Computed values

| compound | symmetry | method | calculated minimum vertical band gap [eV] |
|---|---|---|---|
| K<sub>2</sub>MgH<sub>2</sub>F<sub>2</sub> | I4/mmm | HSE06@PBE | 6.054 |